DFT results

formula & system & theory & remark & result \\
\hline
a-Si$_3$N$_4$ with 4.3 NH$_2$/nm² and 4.3 NH/nm² & tricarbonyl(trimethylenemethane)ruthenium adsorbed on a full inhibitor layer of butyltrihydroxysilane (bound by Si(nBu)(OH)3 + NH2* → SiC4H11O3* + NH3; 3.4 per nm²), 1.16 nm² cell & transition-state theory on optB88-vdW//r²SCAN+rVV10 & not checked against measurements; one patch of a glass that a learned potential made; the slab has a lower form; with estimated vibrations & base-10 logarithm of the rate constant for desorption of the intact molecule in s⁻¹ at 150 °C 10.2; base-10 logarithm of the rate constant for desorption of the intact molecule in s⁻¹ at 250 °C 11.7; base-10 logarithm of the rate constant for desorption of the intact molecule in s⁻¹ at 350 °C 12.6 \\
OH-terminated amorphous HfO$_2$ (6.7 OH nm⁻²) & tetrakis(dimethylamido)hafnium adsorbed on a full inhibitor layer of 2,2,6,6-tetramethyl-3,5-heptanedione (enol) (bound by Hthd + OH* → C11H19O2* + H2O; 1.7 per nm²), 1.19 nm² cell & transition-state theory on r²SCAN+rVV10 & not checked against measurements; one patch of a glass that a learned potential made; with estimated vibrations & base-10 logarithm of the rate constant for desorption of the intact molecule in s⁻¹ at 150 °C 12.6 \\